Simulation summary

* VTi$_2$HfS$_8$ (Pmmm, no. 47), -1% (100) biaxial strain: SevenNet-0 (machine-learned potential) mean atomic volume 20.0 Å3/atom
* KLaSiS4 (P21/m), -0.5% uniaxial strain along [100]: MACE-MPA-0 (machine-learned potential) mean atomic volume 26.8 Å3/atom